With HISS+SOC, we obtain for the tetragonal BaIr2As2(100) surface in I4/mmm (4.0 Å film) a theoretical band gap of 0.00 eV. Calculations on the monoclinic BaSn5Te6(010) surface in C2/m (13.6 Å film) with rev-vdW-DF2 yield a theoretical band gap of 0.49 eV. With vdW-DF3-opt2, we obtain for the tetragonal Zr2TaRh(110) surface in P4/mmm (9.3 Å film) a theoretical band gap of 0.00 eV. Calculations on the (11-20) surface of Sc3GeS2 in P-3m1 (3.7 Å film) with LDA yield a theoretical band gap of 0.00 eV. Calculations on monoclinic Nb2VC2 in C2/m with r2SCAN yield a theoretical band gap of 0.00 eV. Calculations on orthorhombic ZrFeOs2B2 in Cmmm with PBEsol yield a theoretical band gap of 0.00 eV. With HSEsol, we obtain for hexagonal NaLi3B4C4 in P-6m2 a theoretical band gap of 0.00 eV. With HSE06, we obtain for the tetragonal MgY2Se3(001) surface in I4/mmm (8.6 Å film) a theoretical band gap of 0.00 eV. With PBEsol+DMFT, we obtain for tetragonal TiVN in P4/nmm a theoretical band gap of 0.00 eV. Calculations on orthorhombic copper zinc germanium selenide in Fmm2 with HSE03 yield a theoretical band gap of 0.63 eV. In experiments on Cu2ZnGeSe4 (phase not stated), the band gap is 1.63 eV (direct). With HSEsol, we obtain for the rhombohedral RbK4CuSb2(10-10) surface in R-3m (8.5 Å film) a theoretical band gap of 0.00 eV. Calculations on tetragonal SrAuP in I-4m2 with TASK yield a theoretical band gap of 0.00 eV. With HISS, we obtain for the rhombohedral Sc4Rh2CoPd(10-10) surface in R-3m (5.2 Å film) a theoretical band gap of 0.00 eV. With HSE06, we obtain for the tetragonal NpOs2Si2(100) surface in I4/mmm (6.2 Å film) a theoretical band gap of 0.00 eV. Calculations on the hexagonal LaPdP(11-20) surface in P63/mmc (4.2 Å film) with r²SCAN+SOC yield a theoretical band gap of 0.66 eV. Calculations on the (101) surface of Ca3Ag2 in P4/mbm (11.4 Å film) with LDA yield a theoretical band gap of 0.00 eV. With r2SCAN, we obtain for the monoclinic Mg6SSe5(010) surface in C2/m (17.2 Å film) a theoretical band gap of 1.75 eV. With r2SCAN, we obtain for the tetragonal PdNiSn4(101) surface in P4/mmm (14.6 Å film) a theoretical band gap of 0.00 eV. With HSE12s, we obtain for the (110) surface of BaPt3As in Cmcm (10.9 Å film) a theoretical band gap of 0.00 eV. Calculations on Be2Si2PSbAs2 in P1 with HSE06 yield a theoretical band gap of 0.90 eV. With HSE06, we obtain for Fe2Co2Ni in R3m a theoretical band gap of 0.00 eV. With r2SCAN, we obtain for tetragonal Zr2InAl in I-4m2 a theoretical band gap of 0.00 eV. With HSE06, we obtain for the (11-20) surface of InAl4P4As in R3m (5.9 Å film) a theoretical band gap of 1.12 eV. Calculations on the tetragonal Pt2Ni3Al5(110) surface in P4/mmm (6.3 Å film) with r2SCAN yield a theoretical band gap of 0.00 eV.